Calculated properties

Formula & Space group & Method & Remark & Energy of mixing from PbO2 and HfO2 in the P42/mnm structure [meV/atom] \\
\hline
Hf$_3$PbO$_8$ & Immm, No. 71 & SCAN+rVV10 & doubtful: the cell and its end members may not have kept one structure & 23.27 \\
HfPbO$_4$ & I4$_1$md, No. 109 & PBEsol0 & doubtful: the cell and its end members may not have kept one structure & 32.49 \\